Calculated properties

crystal  symmetry  case  method  remark  result
NbCu3S4  P-43m  in the unit cell of Cu3VS4  PBEsol  -  ⟨dNN⟩ 2.308 Å; Nb-site bond length averaged over the 4 nearest neighbours 2.308 Å
Cs2BaCd2Se4  C2/m  on the lattice of Cs2BaCd2Te4  HSE06  -  ⟨dNN⟩ 2.974 Å; avg. 1NN shell distance (Se site) 2.748 Å
HgPb5O6  C2/m  -  r²SCAN  doubtful: two programs disagree under PBEsol  ⟨dNN⟩ 2.332 Å; lattice parameter b 10.65 Å; interaxial angle β in the conventional cell 107.8 deg
MoNb2TiO6  R3  in the unit cell of TiV2MoO6  PBEsol  -  ⟨dNN⟩ 1.958 Å; Nb-site bond length averaged over the 6 nearest neighbours 2.037 Å
SnGa3Co4  P4/mmm  +1.5% [100] uniaxial strain, lateral dimensions fixed  r²SCAN  -  ⟨dNN⟩ 2.507 Å; shortest Sn–X distance (X in the first shell) 2.707 Å; longest Sn–neighbour distance in the first coordination sphere 3.196 Å
K2TeO4  I4/mmm  in the unit cell of Rb2TeO4  PBEsol  -  ⟨dNN⟩ 2.194 Å; K-site bond length averaged over the 9 nearest neighbours 2.893 Å
AlNiMg2  P6_3/mmc  +1.5% [1-100] uniaxial strain, lateral dimensions fixed  r²SCAN  -  ⟨dNN⟩ 2.644 Å; shortest Ni–X distance (X in the first shell) 2.460 Å; longest Ni–neighbour distance in the first coordination sphere 2.487 Å
Fe7Mn  I4/mmm  sheared by +3.6% between the [100] and [001] axes  PBEsol  -  ⟨dNN⟩ 2.366 Å; shortest Fe–X distance (X in the first shell) 2.363 Å; longest Fe–neighbour distance in the first coordination sphere 2.464 Å
Rh5Co  P2/m  spins up-up-down  PBEsol  -  ⟨dNN⟩ 2.609 Å
1T-PtSe2  P-3m1  (0001) in-plane biaxial strain of +2.25%, no out-of-plane cell relaxation  r²SCAN+D3(BJ)  -  ⟨dNN⟩ 2.537 Å; shortest Se–X distance (X in the first shell) 2.537 Å; longest Se–neighbour distance in the first coordination sphere 2.537 Å
InAlLa2O6  R-3  in the unit cell of La2ScAlO6  r²SCAN  -  ⟨dNN⟩ 2.011 Å; In-site bond length averaged over the 6 nearest neighbours 2.120 Å
MoW3O12  Pmmm  (010) in-plane biaxial strain of +1.6%, no out-of-plane cell relaxation  r²SCAN  -  ⟨dNN⟩ 1.920 Å; shortest W–X distance (X in the first shell) 1.918 Å; longest W–neighbour distance in the first coordination sphere 1.933 Å
NiRhF6  R-3  on the lattice of GeRhF6  PBEsol  -  ⟨dNN⟩ 1.945 Å; Ni-site bond length averaged over the 6 nearest neighbours 1.956 Å
Al3In2NP4  R3m  in the unit cell of Ga2Al3NP4  HSE06  -  ⟨dNN⟩ 2.196 Å; In-site bond length averaged over the 4 nearest neighbours 2.398 Å
HgSn2Pb2S5  Cm  (001) in-plane biaxial strain of +1.5%, no out-of-plane cell relaxation  HSE06  -  ⟨dNN⟩ 2.644 Å; shortest S–X distance (X in the first shell) 2.370 Å; longest S–neighbour distance in the first coordination sphere 3.252 Å
Ti4S2Se5Te  P3m1  in the unit cell of Hf4S2Se5Te  r²SCAN+D3(BJ)  -  ⟨dNN⟩ 2.572 Å; Ti-site bond length averaged over the 6 nearest neighbours 2.595 Å
Nb5Mo3  P4/mmm  -2.4% uniaxial strain along [001], other dimensions held  r²SCAN  -  ⟨dNN⟩ 2.758 Å; shortest Nb–X distance (X in the first shell) 2.750 Å; longest Nb–neighbour distance in the first coordination sphere 3.238 Å
Al7InN2P6  Pmm2  +2.4% [010] uniaxial strain, lateral dimensions fixed  r²SCAN  -  ⟨dNN⟩ 2.191 Å; shortest Al–X distance (X in the first shell) 2.009 Å; longest Al–neighbour distance in the first coordination sphere 2.426 Å
RbCsI2O6  Pm  in the unit cell of CsKI2O6  HSE06  -  ⟨dNN⟩ 2.067 Å; Rb-site bond length averaged over the 12 nearest neighbours 3.283 Å
ZrTiO4  P21  +2.25% shear strain between [010] and [001]  r²SCAN  -  ⟨dNN⟩ 1.966 Å; shortest Ti–X distance (X in the first shell) 1.833 Å; longest Ti–neighbour distance in the first coordination sphere 2.296 Å
Sb4GaP3As2  Cm  on the lattice of In4GaP3As2  PBEsol  -  ⟨dNN⟩ 2.498 Å; Sb-site bond length averaged over the 4 nearest neighbours 2.683 Å
Fe3Pd2Co3  P3m1  in the unit cell of Co3Pd2Ge3  PBEsol  -  ⟨dNN⟩ 2.423 Å; avg. 1NN shell distance (Fe site) 2.618 Å
Pb2AuPt  P-3m1  -  r²SCAN  -  ⟨dNN⟩ 2.818 Å; lattice constant a 4.493 Å; unit-cell parameter c 5.505 Å; Pb-site bond length averaged over the 6 nearest neighbours 2.938 Å
TaK2Br6  Fm-3m  +2.4% [110] uniaxial strain, lateral dimensions fixed  r²SCAN  -  ⟨dNN⟩ 2.817 Å; shortest K–X distance (X in the first shell) 3.706 Å; longest K–neighbour distance in the first coordination sphere 3.795 Å
MnCuCo4Sn2  P4/mmm  +1.5% biaxial strain in the (001) plane, other dimensions held  PBEsol  -  ⟨dNN⟩ 2.578 Å; shortest Sn–X distance (X in the first shell) 2.575 Å; longest Sn–neighbour distance in the first coordination sphere 2.811 Å
Co2W  C2/m  in the unit cell of TaCo2  PBEsol  -  ⟨dNN⟩ 2.511 Å; W-site bond length averaged over the 12 nearest neighbours 2.616 Å
InLuS3  Cmc2_1  in the unit cell of ScInS3  r²SCAN+D3(BJ)  -  ⟨dNN⟩ 2.469 Å; Lu-site bond length averaged over the 6 nearest neighbours 2.652 Å
Al5BNP3As2  Pm  (100) in-plane biaxial strain of +2%, no out-of-plane cell relaxation  HSE06  -  ⟨dNN⟩ 2.144 Å; shortest N–X distance (X in the first shell) 1.567 Å; longest N–neighbour distance in the first coordination sphere 1.567 Å
Sr3Al2Cd4  C2/m  -  PBEsol  -  ⟨dNN⟩ 2.961 Å; lattice constant a 11.57 Å; lattice parameter b 4.881 Å; unit-cell parameter c 9.301 Å; Cd-site bond length averaged over the 3 nearest neighbours 2.864 Å
GaInN2  R3m  sheared by +2.4% between the [11-20] and [1-100] axes  r²SCAN  -  ⟨dNN⟩ 1.993 Å; shortest Ga–X distance (X in the first shell) 1.923 Å; longest Ga–neighbour distance in the first coordination sphere 2.044 Å
GaW3C2  P6_3/mmc  (0001) in-plane biaxial strain of -2.4%, no out-of-plane cell relaxation  r²SCAN  -  ⟨dNN⟩ 2.205 Å; shortest Ga–X distance (X in the first shell) 2.718 Å; longest Ga–neighbour distance in the first coordination sphere 2.992 Å
PdSiSe3  C2/m  +2% [100] uniaxial strain, lateral dimensions fixed  r²SCAN+rVV10  -  ⟨dNN⟩ 2.324 Å; shortest Si–X distance (X in the first shell) 2.288 Å; longest Si–neighbour distance in the first coordination sphere 2.306 Å